First-principles data

Task: estimate the r²SCAN+rVV10 result for cubic Na3Bi [#225].
Answer: D_calc 4.30 g cm⁻³, energy above the convex hull of competing phases 9 meV atom⁻¹ and cohesive energy per atom 1.98 eV per atom
As measured, Na3Bi (P63/mmc) has a density of 3.7 g/cm³.

Task: estimate the vdW-DF-cx result for hexagonal In2NbS2 [#194].
Answer: D_calc 5.97 g cm⁻³, energy above the convex hull of competing phases -2 meV atom⁻¹ and D(E_F) 0.30 per eV per atom